Computed values

NbSeS in P3m1, 1 + 1 superlattice; DFT (LDA); mean density of states in a window of roughly ±0.4 eV centred on E_F 0.552 states/eV per atom